{"formula": "O interstitial in 3:2:1 (In:Ga:Zn) amorphous In-Ga-Zn oxide", "case": "at a site where it rests at charge 0 as a peroxide ion, with O bonded to In at 2.11 Å, In at 2.34 Å, In at 2.56 Å, and O bonded to In at 2.17 Å, In at 2.26 Å, In at 2.31 Å", "xc": "r2SCAN", "remark": "a learned potential made the glass; not checked against measurements, and a related check on crystals missed; a single hole may be bound too weakly; one site in one model; includes a lasting rearrangement of the glass", "Ec − ε(0/−1) [eV]": 0.71, "Ec − ε(−1/−2) [eV]": 0.97, "ε(0/−1) − Ev [eV]": 0.74, "ε(−1/−2) − Ev [eV]": 0.48}
{"formula": "interstitial O in amorphous In-Ga-Zn oxide (In:Ga:Zn = 1:1:2)", "case": "mean over sites", "xc": "HSE06", "remark": "a learned potential made the glass; not checked against measurements, and a related check on crystals missed; the RPA puts such levels lower in energy", "Ec − ε(0/−2) [eV]": 1.03}
{"formula": "amorphous gallium zinc oxide (Ga:Zn = 1:1 in atomic ratio) with interstitial hydrogen", "case": "162-atom sample no. 8", "xc": "HISS", "remark": "a learned potential made the glass; not checked against measurements", "(+1/-1) transition level below the conduction band minimum (most stable site for each charge state, hydride only for charge -1) [eV]": -0.19, "(+1/-1) charge transition level below the conduction band minimum, between the most stable site of each charge state [eV]": -0.19}
{"formula": "an O vacancy in amorphous In-Ga oxide (In:Ga = 1:5)", "case": "180-atom sample no. 4", "xc": "HSE06", "remark": "a learned potential made the glass; not checked against measurements; the RPA puts such levels lower in energy; corrected for the glass's own relaxation", "(+2/0) charge transition level below the conduction band minimum, between the most stable site of each charge state [eV]": 0.18}
{"formula": "one N atom replacing one O atom in a-InGaZnO4 at a reduced density of 5.53 g/cm³", "case": "at an O site originally bonded to Ga at 1.86 Å, Zn at 1.94 Å, In at 2.32 Å, In at 2.40 Å", "xc": "HSE06", "remark": "a learned potential made the glass; not checked against measurements, and a related check on crystals missed; a single hole may be bound too weakly; one site in one model", "Ec − ε(+1/0) [eV]": 1.04, "Ec − ε(0/−1) [eV]": 1.08, "ε(+1/0) − Ev [eV]": 1.57, "ε(0/−1) − Ev [eV]": 1.52}
{"formula": "H interstitial in 1:1:4 (In:Ga:Zn) amorphous In-Ga-Zn oxide", "case": "mean over samples", "xc": "HISS", "remark": "a learned potential made the glass; not checked against measurements; some of its traps are shallow in r2SCAN, and may ionise in a larger cell", "(+1/-1) charge transition level below the conduction band minimum, between the most stable site of each charge state [eV]": -0.29}
{"formula": "Cl occupying the oxygen site in amorphous 1:4:1 In-Ga-Zn oxide", "case": "at an O site originally bonded to Ga at 1.90 Å, Ga at 1.90 Å, Ga at 1.92 Å", "xc": "HSE06", "remark": "a learned potential made the glass; not checked against measurements; one site in one model; may include the glass's own relaxation; includes a lasting rearrangement of the glass", "Ec − ε(+1/−1) [eV]": -0.23}
{"formula": "substitutional nitrogen impurity (N_O) in an amorphous oxide of In and Ga in the atomic ratio 1:2", "case": "at an O site originally bonded to Ga at 1.84 Å, Ga at 1.88 Å, In at 2.17 Å", "xc": "HISS", "remark": "a learned potential made the glass; not checked against measurements, and a related check on crystals missed; a single hole may be bound too weakly; one site in one model", "Ec − ε(0/−1) [eV]": 1.15, "ε(0/−1) − Ev [eV]": 2.57}
{"formula": "Cl occupying the oxygen site in amorphous 1:2:1 In-Ga-Zn oxide", "case": "at an O site originally bonded to Ga at 1.95 Å, Ga at 1.98 Å, Zn at 2.03 Å, In at 2.16 Å", "xc": "HSE06", "remark": "a learned potential made the glass; not checked against measurements; one site in one model", "Ec − ε(+1/−1) [eV]": -0.51}
{"formula": "an O vacancy in amorphous In-Zn oxide (In:Zn = 5:1)", "case": "174-atom sample no. 6", "xc": "r2SCAN", "remark": "a learned potential made the glass; not checked against measurements; the RPA puts such levels lower in energy", "(+2/0) charge transition level below the conduction band minimum, between the most stable site of each charge state [eV]": -0.82}
{"formula": "interstitial O in amorphous In-Ga-Zn oxide (In:Ga:Zn = 2:1:3)", "case": "at a site where it rests at charge 0 as a peroxide ion, with O bonded to Zn at 2.01 Å, Zn at 2.01 Å, Zn at 2.05 Å, and O bonded to Zn at 1.92 Å, In at 2.20 Å", "xc": "DD-PBE0", "remark": "a learned potential made the glass; not checked against measurements, and a related check on crystals missed; a single hole may be bound too weakly; one site in one model", "Ec − ε(0/−1) [eV]": 0.79, "Ec − ε(−1/−2) [eV]": 1.61, "ε(0/−1) − Ev [eV]": 2.23, "ε(−1/−2) − Ev [eV]": 1.41}
{"formula": "hole-induced peroxide defect (self-trapped holes, net charge +2) in amorphous In-Ga-Zn oxide of atomic ratio In:Ga:Zn = 4:2:3", "case": "on atoms within a few Å of an O site at the top of the valence band, originally bonded to Zn at 1.90 Å, In at 2.04 Å, In at 2.17 Å", "xc": "HISS", "remark": "a learned potential made the glass; not checked against measurements, and a related check on crystals missed; one site in one model", "Ec − ε(+2/0) [eV]": 1.51, "ε(+2/0) − Ev [eV]": 1.51}